Relaxed structures from a DFT study of a neutral N atom on Si's site in clean Si(001)-2×1, with its top layer of Sb

They can include metastable forms and reference structures, such as a clean host or a free molecule. Learned potentials proposed many of the starting structures, and made any amorphous part.

A slab (H32NSb16Si207, net moment 1 μB), relaxed in r2SCAN+rVV10 with the first 64 atoms held:
256
Lattice="15.3748 0 0 0 15.3748 0 0 0 32.5" pbc="T T F"
H 1.133 1.922 6
H 2.711 1.922 6
H 4.977 1.922 6
H 6.554 1.922 6
H 8.82 1.922 6
H 10.398 1.922 6
H 12.664 1.922 6
H 14.242 1.922 6
H 1.133 5.766 6
H 2.711 5.766 6
H 4.977 5.766 6
H 6.554 5.766 6
H 8.82 5.766 6
H 10.398 5.766 6
H 12.664 5.766 6
H 14.242 5.766 6
H 1.133 9.609 6
H 2.711 9.609 6
H 4.977 9.609 6
H 6.554 9.609 6
H 8.82 9.609 6
H 10.398 9.609 6
H 12.664 9.609 6
H 14.242 9.609 6
H 1.133 13.453 6
H 2.711 13.453 6
H 4.977 13.453 6
H 6.554 13.453 6
H 8.82 13.453 6
H 10.398 13.453 6
H 12.664 13.453 6
H 14.242 13.453 6
Si 0 1.922 6.968
Si 3.844 1.922 6.968
Si 7.687 1.922 6.968
Si 11.531 1.922 6.968
Si 0 5.766 6.968
Si 3.844 5.766 6.968
Si 7.687 5.766 6.968
Si 11.531 5.766 6.968
Si 0 9.609 6.968
Si 3.844 9.609 6.968
Si 7.687 9.609 6.968
Si 11.531 9.609 6.968
Si 0 13.453 6.968
Si 3.844 13.453 6.968
Si 7.687 13.453 6.968
Si 11.531 13.453 6.968
Si 0 0 8.327
Si 3.844 0 8.327
Si 7.687 0 8.327
Si 11.531 0 8.327
Si 0 3.844 8.327
Si 3.844 3.844 8.327
Si 7.687 3.844 8.327
Si 11.531 3.844 8.327
Si 0 7.687 8.327
Si 3.844 7.687 8.327
Si 7.687 7.687 8.327
Si 11.531 7.687 8.327
Si 0 11.531 8.327
Si 3.844 11.531 8.327
Si 7.687 11.531 8.327
Si 11.531 11.531 8.327
Si 5.764 -0.001 9.686
Si 13.455 -0.001 9.686
Si 1.922 3.847 9.684
Si 5.765 3.845 9.686
Si 9.609 3.844 9.68
Si 13.453 3.845 9.686
Si 1.922 7.689 9.684
Si 5.765 7.689 9.686
Si 9.609 7.688 9.68
Si 13.453 7.689 9.686
Si 1.922 11.53 9.682
Si 5.765 11.531 9.686
Si 9.609 11.531 9.68
Si 13.453 11.531 9.686
Si 1.922 15.369 9.692
Si 9.609 15.373 9.681
Si 1.922 1.925 11.04
Si 5.762 1.922 11.043
Si 9.609 1.922 11.033
Si 13.457 1.922 11.043
Si 1.922 5.77 11.043
Si 5.764 5.768 11.046
Si 9.609 5.767 11.034
Si 13.454 5.768 11.046
Si 1.922 9.611 11.042
Si 5.765 9.61 11.046
Si 9.609 9.61 11.034
Si 13.453 9.61 11.046
Si 9.609 13.45 11.037
Si 5.763 13.451 11.046
Si 13.455 13.451 11.046
Si 1.922 13.44 11.054
Si 0.005 1.928 12.404
Si 3.839 1.928 12.404
Si 7.69 1.92 12.392
Si 11.528 1.92 12.392
Si 0.003 5.773 12.406
Si 3.841 5.773 12.406
Si 7.693 5.768 12.396
Si 11.525 5.768 12.396
Si 0.003 9.611 12.403
Si 3.84 9.611 12.404
Si 7.694 9.61 12.397
Si 11.525 9.61 12.397
Si 3.846 13.439 12.415
Si 15.373 13.438 12.415
Si 7.69 13.45 12.397
Si 11.528 13.45 12.397
Si 7.695 -0.001 13.75
Si 11.523 -0.001 13.75
Si 7.693 3.842 13.746
Si 11.526 3.842 13.746
Si 0.011 -0.001 13.753
Si 3.833 -0.001 13.753
Si 0.005 3.853 13.766
Si 3.839 3.854 13.766
Si 0.004 7.696 13.767
Si 3.84 7.696 13.767
Si 7.699 7.69 13.756
Si 11.52 7.69 13.756
Si 3.853 11.514 13.787
Si 7.694 11.529 13.758
Si 11.524 11.529 13.758
Si 15.365 11.514 13.787
Si 1.922 0.004 15.132
Si 9.609 3.831 15.11
Si 1.922 3.858 15.14
Si 5.775 3.855 15.103
Si 13.443 3.855 15.103
Si 1.922 7.7 15.137
Si 5.776 7.696 15.106
Si 9.609 7.688 15.134
Si 13.442 7.696 15.106
Si 1.922 11.531 15.141
Si 5.794 11.499 15.139
Si 9.609 11.54 15.124
Si 13.424 11.499 15.139
Si 5.764 15.372 15.086
Si 9.609 15.373 15.124
Si 13.455 15.372 15.086
Si 5.762 1.921 16.432
Si 13.456 1.921 16.432
Si 5.767 13.453 16.441
Si 13.451 13.453 16.441
Si 1.922 1.93 16.494
Si 9.609 1.918 16.486
Si 9.609 5.745 16.472
Si 1.922 5.785 16.507
Si 5.779 5.784 16.457
Si 13.44 5.784 16.457
Si 1.922 9.616 16.511
Si 5.824 9.571 16.523
Si 9.609 9.624 16.488
Si 13.394 9.571 16.522
Si 1.922 13.458 16.499
Si 9.609 13.457 16.494
Si 3.874 1.933 17.821
Si 7.654 1.911 17.809
Si 11.565 1.911 17.809
Si 15.345 1.933 17.821
Si 3.881 5.788 17.829
Si 7.688 5.773 17.832
Si 11.531 5.773 17.832
Si 15.337 5.788 17.829
Si 3.884 9.619 17.837
Si 15.335 9.619 17.837
Si 3.875 13.462 17.825
Si 7.657 13.452 17.822
Si 11.561 13.452 17.822
Si 15.343 13.462 17.825
Si 7.755 9.557 17.929
Si 11.463 9.557 17.928
Si 3.885 0.012 19.177
Si 7.643 0.001 19.176
Si 11.576 0.001 19.176
Si 15.334 0.012 19.177
Si 7.645 3.835 19.152
Si 11.573 3.835 19.153
Si 3.885 3.859 19.174
Si 15.333 3.859 19.174
Si 3.947 7.707 19.189
Si 15.272 7.707 19.189
Si 3.892 11.547 19.19
Si 7.659 11.545 19.196
Si 11.559 11.545 19.196
Si 15.327 11.547 19.19
Si 7.991 7.6 19.304
Si 11.228 7.6 19.304
N 9.609 7.292 20.121
Si 1.922 0.014 20.448
Si 9.609 0.053 20.436
Si 1.922 3.86 20.448
Si 9.609 3.904 20.411
Si 1.922 7.699 20.443
Si 1.922 11.545 20.453
Si 9.609 11.626 20.473
Si 5.763 0.02 20.617
Si 13.455 0.019 20.617
Si 5.769 3.87 20.603
Si 13.449 3.87 20.603
Si 5.912 7.713 20.605
Si 13.307 7.713 20.604
Si 5.774 11.556 20.632
Si 13.444 11.556 20.632
Si 9.609 6.023 21.421
Si 9.609 1.986 21.737
Si 1.922 1.937 21.771
Si 1.922 5.783 21.773
Si 1.922 9.618 21.771
Si 9.608 9.743 21.799
Si 1.922 13.469 21.775
Si 9.609 13.544 21.805
Si 5.758 1.951 21.995
Si 13.46 1.95 21.995
Si 5.758 5.807 21.979
Si 13.46 5.807 21.979
Si 5.787 9.63 22.013
Si 13.431 9.63 22.012
Si 5.768 13.484 22.024
Si 13.45 13.485 22.024
Si 7.861 5.942 23.021
Si 11.358 5.942 23.021
Si 0.112 1.942 23.231
Si 3.732 1.942 23.23
Si 7.8 1.983 23.187
Si 11.419 1.983 23.187
Si 0.106 5.792 23.227
Si 3.738 5.792 23.227
Si 0.104 9.617 23.221
Si 3.739 9.617 23.221
Si 7.807 9.697 23.241
Si 11.411 9.696 23.24
Si 0.114 13.474 23.237
Si 3.73 13.474 23.237
Si 7.795 13.535 23.26
Si 11.423 13.535 23.261
Sb 8.15 4.021 24.713
Sb 11.069 4.021 24.712
Sb 0.448 0.022 24.919
Sb 3.396 0.022 24.919
Sb 8.133 0.109 24.927
Sb 11.085 0.109 24.927
Sb 0.446 3.867 24.909
Sb 3.398 3.867 24.909
Sb 0.447 7.707 24.916
Sb 3.396 7.707 24.916
Sb 8.14 7.732 24.859
Sb 11.078 7.732 24.859
Sb 0.446 11.54 24.906
Sb 3.397 11.54 24.906
Sb 8.134 11.614 24.945
Sb 11.086 11.614 24.944

A slab (H32NSb16Si207, net moment 1 μB), relaxed in r2SCAN+rVV10 with the first 64 atoms held:
256
Lattice="15.3748 0 0 0 15.3748 0 0 0 32.5" pbc="T T F"
H 1.133 1.922 6
H 2.711 1.922 6
H 4.977 1.922 6
H 6.554 1.922 6
H 8.82 1.922 6
H 10.398 1.922 6
H 12.664 1.922 6
H 14.242 1.922 6
H 1.133 5.766 6
H 2.711 5.766 6
H 4.977 5.766 6
H 6.554 5.766 6
H 8.82 5.766 6
H 10.398 5.766 6
H 12.664 5.766 6
H 14.242 5.766 6
H 1.133 9.609 6
H 2.711 9.609 6
H 4.977 9.609 6
H 6.554 9.609 6
H 8.82 9.609 6
H 10.398 9.609 6
H 12.664 9.609 6
H 14.242 9.609 6
H 1.133 13.453 6
H 2.711 13.453 6
H 4.977 13.453 6
H 6.554 13.453 6
H 8.82 13.453 6
H 10.398 13.453 6
H 12.664 13.453 6
H 14.242 13.453 6
Si 0 1.922 6.968
Si 3.844 1.922 6.968
Si 7.687 1.922 6.968
Si 11.531 1.922 6.968
Si 0 5.766 6.968
Si 3.844 5.766 6.968
Si 7.687 5.766 6.968
Si 11.531 5.766 6.968
Si 0 9.609 6.968
Si 3.844 9.609 6.968
Si 7.687 9.609 6.968
Si 11.531 9.609 6.968
Si 0 13.453 6.968
Si 3.844 13.453 6.968
Si 7.687 13.453 6.968
Si 11.531 13.453 6.968
Si 0 0 8.327
Si 3.844 0 8.327
Si 7.687 0 8.327
Si 11.531 0 8.327
Si 0 3.844 8.327
Si 3.844 3.844 8.327
Si 7.687 3.844 8.327
Si 11.531 3.844 8.327
Si 0 7.687 8.327
Si 3.844 7.687 8.327
Si 7.687 7.687 8.327
Si 11.531 7.687 8.327
Si 0 11.531 8.327
Si 3.844 11.531 8.327
Si 7.687 11.531 8.327
Si 11.531 11.531 8.327
Si 1.926 0.009 9.687
Si 5.765 0.002 9.685
Si 9.61 0.002 9.679
Si 13.449 0.007 9.691
Si 1.924 3.845 9.682
Si 5.766 3.845 9.685
Si 9.609 3.845 9.679
Si 13.451 3.845 9.687
Si 1.924 7.686 9.682
Si 5.766 7.686 9.685
Si 9.609 7.686 9.678
Si 13.451 7.686 9.687
Si 1.926 11.522 9.687
Si 5.765 11.529 9.685
Si 9.61 11.529 9.679
Si 13.449 11.524 9.691
Si 5.766 1.925 11.046
Si 9.609 1.925 11.034
Si 1.927 5.766 11.039
Si 5.768 5.766 11.045
Si 9.607 5.766 11.033
Si 13.448 5.766 11.048
Si 5.765 9.606 11.046
Si 9.609 9.606 11.034
Si 1.921 13.453 11.03
Si 5.764 13.453 11.039
Si 9.609 13.453 11.028
Si 13.451 13.453 11.041
Si 1.935 1.935 11.051
Si 13.441 1.933 11.058
Si 1.935 9.596 11.051
Si 13.441 9.598 11.058
Si 0.006 1.928 12.396
Si 3.859 1.947 12.426
Si 7.694 1.923 12.393
Si 11.506 1.943 12.42
Si 0.006 5.766 12.391
Si 3.846 5.766 12.404
Si 7.695 5.765 12.398
Si 11.516 5.766 12.402
Si 0.005 9.603 12.396
Si 3.858 9.584 12.426
Si 7.693 9.608 12.393
Si 11.506 9.588 12.42
Si 0.005 13.453 12.39
Si 3.837 13.453 12.39
Si 7.694 13.453 12.387
Si 11.522 13.453 12.391
Si 0.007 0.001 13.745
Si 3.834 0.002 13.747
Si 11.517 0.002 13.748
Si 0.007 11.53 13.745
Si 3.834 11.529 13.747
Si 7.697 11.532 13.742
Si 11.517 11.529 13.748
Si 7.697 15.373 13.743
Si 0.009 3.85 13.752
Si 7.698 3.842 13.753
Si 3.875 3.881 13.803
Si 11.487 3.875 13.794
Si 0.008 7.681 13.752
Si 3.875 7.65 13.803
Si 7.697 7.689 13.753
Si 11.487 7.656 13.794
Si 1.92 0.002 15.12
Si 5.766 -0.001 15.076
Si 9.605 0 15.122
Si 13.449 0.002 15.08
Si 1.928 3.85 15.126
Si 13.445 3.85 15.086
Si 1.927 7.681 15.125
Si 13.445 7.681 15.086
Si 1.92 11.529 15.12
Si 5.767 11.532 15.076
Si 9.605 11.531 15.121
Si 13.45 11.529 15.08
Si 5.829 3.899 15.163
Si 9.556 3.89 15.191
Si 5.828 7.632 15.164
Si 9.555 7.641 15.191
Si 5.77 1.923 16.417
Si 13.448 1.925 16.426
Si 13.405 5.765 16.433
Si 5.77 9.607 16.417
Si 13.447 9.607 16.426
Si 5.764 13.453 16.421
Si 13.449 13.453 16.424
Si 1.921 1.925 16.483
Si 9.602 1.926 16.481
Si 1.958 5.766 16.487
Si 1.92 9.607 16.483
Si 9.601 9.606 16.481
Si 1.918 13.453 16.481
Si 9.605 13.453 16.484
Si 6.031 5.765 16.635
Si 9.36 5.766 16.655
Si 3.877 1.929 17.802
Si 11.556 1.929 17.809
Si 15.341 1.925 17.808
Si 7.653 2.021 17.796
Si 3.96 5.766 17.805
N 7.649 5.766 17.798
Si 11.468 5.766 17.808
Si 15.338 5.765 17.803
Si 7.653 9.512 17.796
Si 3.876 9.601 17.801
Si 11.555 9.601 17.809
Si 15.341 9.608 17.808
Si 3.87 13.453 17.803
Si 7.652 13.453 17.802
Si 11.559 13.453 17.809
Si 15.34 13.453 17.808
Si 7.642 4.116 18.951
Si 7.643 7.418 18.951
Si 7.641 0.048 19.139
Si 7.64 11.484 19.14
Si 3.884 0.005 19.153
Si 11.573 0.004 19.161
Si 15.329 0.001 19.16
Si 15.326 3.849 19.16
Si 3.879 3.854 19.154
Si 11.571 3.854 19.165
Si 3.88 7.677 19.155
Si 11.572 7.677 19.165
Si 15.327 7.683 19.159
Si 3.883 11.526 19.152
Si 11.572 11.527 19.16
Si 15.328 11.53 19.162
Si 9.553 3.909 20.336
Si 9.553 7.621 20.336
Si 1.921 0.003 20.424
Si 9.597 0.01 20.409
Si 1.916 3.85 20.424
Si 1.916 7.681 20.423
Si 1.921 11.528 20.425
Si 9.597 11.521 20.41
Si 5.812 3.911 20.502
Si 5.814 7.622 20.502
Si 5.771 0.011 20.578
Si 13.453 0.002 20.603
Si 13.451 3.85 20.604
Si 13.453 7.681 20.604
Si 5.768 11.52 20.579
Si 13.45 11.53 20.604
Si 1.915 1.928 21.743
Si 9.557 1.967 21.675
Si 9.609 5.765 21.739
Si 1.915 9.602 21.743
Si 9.558 9.563 21.675
Si 1.923 13.453 21.743
Si 9.596 13.453 21.725
Si 1.915 5.766 21.753
Si 5.792 1.969 21.912
Si 5.792 9.563 21.913
Si 13.449 1.927 21.99
Si 5.76 5.767 21.969
Si 13.454 5.766 22.003
Si 13.449 9.604 21.99
Si 5.771 13.453 21.959
Si 13.457 13.454 21.995
Si 11.38 1.955 23.148
Si 11.381 9.574 23.149
Si 0.111 1.926 23.215
Si 3.758 1.95 23.158
Si 7.785 1.939 23.177
Si 0.113 5.765 23.223
Si 3.735 5.767 23.2
Si 7.791 5.765 23.192
Si 11.413 5.767 23.208
Si 0.111 9.606 23.215
Si 3.758 9.578 23.159
Si 7.786 9.593 23.177
Si 0.122 13.453 23.217
Si 3.747 13.454 23.184
Si 7.789 13.452 23.186
Si 11.407 13.455 23.185
Sb 11.046 0.027 24.834
Sb 3.456 11.512 24.848
Sb 11.062 11.505 24.831
Sb 0.487 0.004 24.891
Sb 3.444 0.018 24.851
Sb 8.101 0.011 24.855
Sb 0.468 3.842 24.902
Sb 3.422 3.84 24.878
Sb 8.123 3.846 24.877
Sb 11.075 3.838 24.878
Sb 0.456 7.689 24.901
Sb 3.408 7.691 24.881
Sb 8.112 7.686 24.877
Sb 11.062 7.692 24.881
Sb 0.498 11.527 24.891
Sb 8.115 11.52 24.856

A slab (H32NSb16Si207, net moment 1 μB), relaxed in r2SCAN+rVV10 with the first 64 atoms held:
256
Lattice="15.3748 0 0 0 15.3748 0 0 0 32.5" pbc="T T F"
H 1.133 1.922 6
H 2.711 1.922 6
H 4.977 1.922 6
H 6.554 1.922 6
H 8.82 1.922 6
H 10.398 1.922 6
H 12.664 1.922 6
H 14.242 1.922 6
H 1.133 5.766 6
H 2.711 5.766 6
H 4.977 5.766 6
H 6.554 5.766 6
H 8.82 5.766 6
H 10.398 5.766 6
H 12.664 5.766 6
H 14.242 5.766 6
H 1.133 9.609 6
H 2.711 9.609 6
H 4.977 9.609 6
H 6.554 9.609 6
H 8.82 9.609 6
H 10.398 9.609 6
H 12.664 9.609 6
H 14.242 9.609 6
H 1.133 13.453 6
H 2.711 13.453 6
H 4.977 13.453 6
H 6.554 13.453 6
H 8.82 13.453 6
H 10.398 13.453 6
H 12.664 13.453 6
H 14.242 13.453 6
Si 0 1.922 6.968
Si 3.844 1.922 6.968
Si 7.687 1.922 6.968
Si 11.531 1.922 6.968
Si 0 5.766 6.968
Si 3.844 5.766 6.968
Si 7.687 5.766 6.968
Si 11.531 5.766 6.968
Si 0 9.609 6.968
Si 3.844 9.609 6.968
Si 7.687 9.609 6.968
Si 11.531 9.609 6.968
Si 0 13.453 6.968
Si 3.844 13.453 6.968
Si 7.687 13.453 6.968
Si 11.531 13.453 6.968
Si 0 0 8.327
Si 3.844 0 8.327
Si 7.687 0 8.327
Si 11.531 0 8.327
Si 0 3.844 8.327
Si 3.844 3.844 8.327
Si 7.687 3.844 8.327
Si 11.531 3.844 8.327
Si 0 7.687 8.327
Si 3.844 7.687 8.327
Si 7.687 7.687 8.327
Si 11.531 7.687 8.327
Si 0 11.531 8.327
Si 3.844 11.531 8.327
Si 7.687 11.531 8.327
Si 11.531 11.531 8.327
Si 1.923 0.006 9.683
Si 13.452 0.004 9.688
Si 5.765 3.846 9.684
Si 9.61 3.846 9.678
Si 13.451 3.85 9.689
Si 1.924 3.85 9.683
Si 1.923 7.689 9.683
Si 5.766 7.688 9.685
Si 9.609 7.688 9.679
Si 13.452 7.689 9.688
Si 1.926 11.519 9.69
Si 5.764 11.528 9.685
Si 9.611 11.528 9.679
Si 13.449 11.52 9.695
Si 5.764 15.373 9.682
Si 9.611 15.373 9.676
Si 1.925 1.933 11.042
Si 5.761 1.921 11.036
Si 9.613 1.921 11.025
Si 1.927 5.774 11.042
Si 5.768 5.768 11.045
Si 9.607 5.768 11.033
Si 5.764 9.607 11.047
Si 9.61 9.607 11.037
Si 1.92 13.452 11.029
Si 5.764 13.452 11.04
Si 9.61 13.452 11.029
Si 13.453 13.451 11.041
Si 13.452 1.93 11.05
Si 13.449 5.773 11.052
Si 1.938 9.594 11.062
Si 13.437 9.595 11.071
Si 0.007 1.94 12.403
Si 3.846 1.934 12.405
Si 7.693 1.91 12.373
Si 11.519 1.93 12.4
Si 0.006 5.777 12.398
Si 3.847 5.773 12.407
Si 7.694 5.765 12.396
Si 11.516 5.772 12.405
Si 0.006 9.61 12.405
Si 3.866 9.579 12.441
Si 7.693 9.614 12.391
Si 11.497 9.58 12.437
Si 3.834 13.45 12.388
Si 11.525 13.448 12.389
Si 0.006 13.46 12.393
Si 7.693 13.45 12.387
Si 0.009 0.011 13.748
Si 3.829 0 13.741
Si 11.524 -0.001 13.741
Si 7.697 3.824 13.726
Si 7.698 7.696 13.747
Si 7.696 11.534 13.748
Si 7.697 15.371 13.739
Si 0.011 3.867 13.764
Si 3.849 3.863 13.768
Si 11.513 3.858 13.761
Si 3.894 7.648 13.831
Si 0.009 7.691 13.766
Si 11.466 7.65 13.825
Si 0.008 11.54 13.753
Si 3.835 11.532 13.753
Si 11.515 11.531 13.754
Si 1.921 0.017 15.123
Si 13.451 0.017 15.082
Si 9.585 3.839 15.125
Si 1.933 3.871 15.134
Si 5.796 3.853 15.097
Si 13.444 3.87 15.093
Si 1.935 7.699 15.138
Si 13.439 7.697 15.097
Si 1.921 11.545 15.128
Si 5.766 11.529 15.085
Si 9.603 11.526 15.13
Si 13.449 11.545 15.087
Si 5.761 15.364 15.067
Si 9.613 15.362 15.11
Si 5.864 7.619 15.197
Si 9.516 7.624 15.228
Si 5.765 1.912 16.404
Si 13.449 1.942 16.429
Si 13.38 5.788 16.449
Si 5.776 9.614 16.442
Si 13.445 9.627 16.437
Si 5.763 13.457 16.428
Si 13.45 13.472 16.431
Si 1.923 1.943 16.486
Si 9.608 1.909 16.464
Si 1.992 5.791 16.504
Si 1.924 9.628 16.497
Si 9.591 9.612 16.506
Si 1.92 13.472 16.489
Si 9.606 13.456 16.488
Si 6.106 5.663 16.581
Si 9.284 5.654 16.608
N 7.684 5.341 17.471
Si 3.881 1.952 17.802
Si 7.655 1.976 17.778
Si 11.553 1.952 17.806
Si 15.343 1.952 17.811
Si 4.029 5.795 17.818
Si 11.409 5.784 17.815
Si 15.342 5.799 17.808
Si 3.88 9.636 17.82
Si 11.552 9.634 17.822
Si 15.34 9.637 17.818
Si 7.649 9.684 17.835
Si 3.873 13.48 17.813
Si 7.652 13.513 17.81
Si 11.559 13.479 17.815
Si 15.341 13.48 17.815
Si 7.666 4.096 18.82
Si 3.885 0.035 19.161
Si 11.57 0.034 19.163
Si 15.329 0.032 19.167
Si 7.639 0.068 19.157
Si 3.884 3.885 19.154
Si 11.576 3.88 19.165
Si 15.331 3.882 19.16
Si 3.904 7.72 19.179
Si 11.547 7.712 19.172
Si 15.327 7.718 19.174
Si 3.886 11.564 19.173
Si 7.64 11.606 19.184
Si 11.572 11.563 19.176
Si 15.329 11.561 19.174
Si 7.621 7.861 19.269
Si 9.54 3.982 20.296
Si 1.921 0.04 20.432
Si 9.599 0.063 20.423
Si 1.921 3.893 20.423
Si 1.925 7.724 20.433
Si 1.92 11.568 20.439
Si 9.606 11.592 20.443
Si 5.841 3.993 20.454
Si 9.603 7.765 20.46
Si 13.449 0.043 20.606
Si 5.766 0.065 20.597
Si 13.457 3.891 20.603
Si 13.439 7.72 20.606
Si 5.761 11.594 20.62
Si 13.451 11.572 20.62
Si 5.747 7.787 20.655
Si 1.916 1.973 21.742
Si 9.547 2.046 21.655
Si 9.596 5.824 21.737
Si 1.919 5.808 21.758
Si 1.925 9.649 21.766
Si 9.603 9.687 21.787
Si 1.922 13.494 21.759
Si 9.604 13.52 21.759
Si 5.804 2.053 21.889
Si 13.448 1.972 21.99
Si 5.769 5.828 21.974
Si 13.45 5.807 22.005
Si 13.444 9.647 22.006
Si 5.751 9.701 22.048
Si 5.762 13.52 22.001
Si 13.453 13.504 22.005
Si 3.767 2.021 23.142
Si 11.37 2.031 23.132
Si 0.113 1.974 23.215
Si 7.788 2.005 23.169
Si 0.113 5.811 23.223
Si 3.738 5.817 23.204
Si 7.793 5.827 23.204
Si 11.404 5.819 23.203
Si 0.109 9.649 23.22
Si 7.795 9.682 23.248
Si 11.419 9.681 23.242
Si 0.115 13.507 23.223
Si 3.731 13.503 23.219
Si 7.795 13.508 23.217
Si 11.414 13.519 23.216
Si 3.715 9.684 23.254
Sb 3.456 0.097 24.847
Sb 11.054 0.117 24.832
Sb 0.502 0.06 24.896
Sb 8.11 0.089 24.858
Sb 0.462 3.889 24.902
Sb 3.411 3.892 24.88
Sb 8.123 3.902 24.881
Sb 11.069 3.898 24.88
Sb 0.454 7.731 24.907
Sb 3.403 7.732 24.903
Sb 8.126 7.737 24.903
Sb 11.073 7.737 24.896
Sb 0.418 11.58 24.902
Sb 3.363 11.606 24.931
Sb 8.142 11.608 24.926
Sb 11.093 11.613 24.921
